With DFT-PBEsol, we obtain for LiScAuAl [F-43m, #216] an E_f of -0.68 eV/atom.
Calculations on Ca2Au [Cmce, #64] with DFT-r2SCAN yield an E_f of -0.52 eV/atom.
Calculations on TiGeO4 [Pmc21] with WC (remark: doubtful: it includes the strain energy of another functional's geometry) yield an E_f of -2.32 eV/atom.
With MACE-MPA-0 (machine-learned potential), we obtain for CaNb2Ir2 [I4/mmm, #139] an E_f of -0.46 eV/atom.
With DFT-PBEsol, we obtain for MoPt5 [Cmmm, #65] an E_f of -0.22 eV/atom.
With DFT-HSE06, we obtain for Ca2Pt3Sn [R-3m, #166] (remark: doubtful: it includes the strain energy of another functional's geometry) an E_f of -1.01 eV/atom.
With DFT-HSE06, we obtain for AuCu2PS4 [I-42m, #121] an E_f of -0.28 eV/atom.
With DFT-r2SCAN, we obtain for Na2SnZrS4 [P2/m, #10] an E_f of -1.38 eV/atom.